DFT results

According to r2SCAN, EuY3Se4 (Pmmm, orthorhombic) has a computed E_g of 0.00 eV.

According to r2SCAN, Hf2Co2Cu (Immm, orthorhombic) has a logarithmic derivative of the magnetic moment with respect to volume of 2.98 and a bulk modulus −V(∂P/∂V) of 162 GPa.

At the r2SCAN+rVV10 level, TiSb3S8 (R-3m, rhombohedral) shows a CIELAB lightness of 56, an a* value of 0.00, a CIELAB yellow-blue coordinate b* of -4 and a CIELAB chroma of 4.

According to r2SCAN, LaRu2SiC (Cmcm, orthorhombic) has a Drude plasma frequency of 3.30 eV, a √⟨v_F²⟩ of 3.62 ×10⁵ m/s, an interconnect figure of merit ρλ of 17.6 ×10⁻¹⁶ Ω m², a lowest free-carrier plasma energy of 2.60 eV, a max. plasma freq. of 3.96 eV and a resistivity scaling figure of merit ρλ for the best axis of 12.5 ×10⁻¹⁶ Ω m².

According to r2SCAN+rVV10, NaPbYBr6 (P-31c, trigonal) has an electric field gradient V_zz at Na of 0.049 ×10²¹ V/m², a η_Q(Na) of 0.00, a magnitude of the Na quadrupole coupling constant of 0.124 MHz, a highest NQR transition frequency for Na of 0.062 MHz, an electric field gradient V_zz at Pb of 1.47 ×10²¹ V/m² and a η_Q(Pb) of 0.00.

At the r2SCAN shifted to the HSE06 gap level, CaCrO4·H2O (Pbca, orthorhombic) shows a RI at 589 nm (along a) of 2.00, a refractive index at 589 nm for light polarized along b of 1.97 and a refractive index at 589 nm for light polarized along c of 2.04.

According to r2SCAN, Cu3Ag2Zn4 (C2/m, monoclinic) has a Drude plasma frequency of 8.90 eV, a √⟨v_F²⟩ of 12.6 ×10⁵ m/s, an interconnect figure of merit ρλ of 8.06 ×10⁻¹⁶ Ω m², a lowest free-carrier plasma energy of 8.44 eV, a max. plasma freq. of 9.41 eV and a resistivity scaling figure of merit ρλ for the best axis of 7.42 ×10⁻¹⁶ Ω m².

According to r2SCAN+rVV10, K3BSe3 (C2/c, monoclinic) has an electron effective mass m_n* (density of states) of 2.9 m0, an effective conduction band density of states (300 K) of 1.3e+20 cm⁻³, a spacing of the two lowest CBs of 0.01 eV, a m_h* of 2.4 m0, a m_h* (DOS) of 4.2 m0 and a valence-band effective DOS at 300 K of 2.2e+20 cm⁻³.

According to r2SCAN, TaNi15Cu4 (P4/mmm) has an electric field gradient V_zz at Ta of -1.06 ×10²¹ V/m², a η_Q(Ta) of 0.00, a magnitude of the Ta quadrupole coupling constant of 80.9 MHz and a highest NQR transition frequency for Ta of 17.3 MHz.

According to r2SCAN+rVV10, Sr4N2ICl (R-3m, rhombohedral) has an electron effective mass m_n* (density of states) of 1.3 m0, an effective conduction band density of states (300 K) of 3.6e+19 cm⁻³, a spacing of the two lowest CBs of 0.49 eV, a m_h* of 13 m0, a m_h* (DOS) of 26 m0 and a valence-band effective DOS at 300 K of 3.3e+21 cm⁻³.

At the r2SCAN level, V2WRu (Fm-3m) shows an abs. cross section per particle volume (small sphere in water, 400–700 nm) of 8.0 μm²/μm³ and an abs. cross section per particle volume (small sphere in water, 700–1350 nm) of 3.1 μm²/μm³.

According to r2SCAN, YNiIn (Pnma, orthorhombic) has an Y-4d N(E_F) per eV per Y atom of 0.61, a Ni-3d N(E_F) per eV per Ni atom of 0.39, an In-5s N(E_F) per eV per In atom of 0.035 and an In-5p N(E_F) per eV per In atom of 0.50.

According to r2SCAN, ScNi4Sn (F-43m, cubic) has a real relative permittivity (n² − k²) at 633 nm of 4.8 and a dielectric loss factor ε″ at 633 nm wavelength of 23.

According to r2SCAN+rVV10, hexagonal ZnIn2S4 (P63mc, hexagonal) has an in-plane (ab) electron effective mass of 0.19 m0 and a c-axis electron effective mass of 0.17 m0.

At the r2SCAN level, the 119Sn Mössbauer parameters of Ba2Pt3AuSn4 (P-4m2, tetragonal) shows an average isomer shift relative to CaSnO3 or SnO2 of 1.85 mm/s.

According to r2SCAN, Th(TeO3)2 (P21/c, monoclinic) has an average atomic basin volume of thorium from Bader analysis of 17.5 Å³, an average atomic basin volume of tellurium from Bader analysis of 19.0 Å³ and an average atomic basin volume of oxygen from Bader analysis of 15.2 Å³.